When MgCrO4 (magnesium chromate(VI)) (C2/m, #12) is calculated with DFT-HSE06, the calculated widest band gap in the vicinity of the Fermi level is 3.935 eV and the calculated gap between the highest occupied and lowest unoccupied levels is 3.935 eV.
When a neutral Se vacancy (next to 2 Ba, 1 Ca and 3 Sr) in BaCaSe4Sr2 (P2/m, #10) (calculated in a cell of 32 atoms) is calculated with DFT-PBEsol, the calculated widest band gap in the vicinity of the Fermi level is 1.583 eV and the calculated gap between the highest occupied and lowest unoccupied levels is 0.000 eV.
We ran DFT-r2SCAN on a P-for-O substitution (site 1 of 3) in FInO4W (C2/m, #12) (1 out of 16) (remark: doubtful) and found that its calculated widest band gap in the vicinity of the Fermi level is 1.488 eV.
We ran HSE06+D3(BJ) on the neutral I self-interstitial in I (elemental iodine) (P2/c, #13) (calculated in a cell of 32 atoms) and found that its calculated widest band gap in the vicinity of the Fermi level is 0.594 eV and its maximum spin magnetic moment on a single atom is 0.205 Bohr magnetons. Experimentally, undoped I (Cmce) has a band gap of 1.3 eV.